Computed values

Within r2SCAN+rVV10, a surface Ru atom (bonded to 9 Ru, and to O of the adsorbate; level with the adsorbate-free surface's top heavy atom) beside the adsorbed product of the step MoO2Cl* → MoO2* + Cl* (earlier: MoO2Cl2 dissociates at its bond to Cl) on clean (0001) surface of ruthenium (coverage 0.99 per nm²) (remark: the product may have lower forms) is found to have a smallest bond length d(Ru–Ru) of 2.57 Å, a longest Ru-Ru bond distance of 2.83 Å and a distance from surface Ru to the bonded O atom of the adsorbate of 2.06 Å.